First-principles data

* K₂Te₅ in C2/m: DFT-r2SCAN unit cell dimension a 11.23 Å, unit-cell parameter b 9.069 Å, c lattice constant 5.817 Å
* Fr₂MgF₄ in I4/mmm: DFT-HSE06 unit cell dimension a 4.255 Å, c lattice constant 15.50 Å, D_calc 6.465 g cm⁻³, avg. NN distance r_NN 2.311 Å, shortest interatomic contact 1.958 Å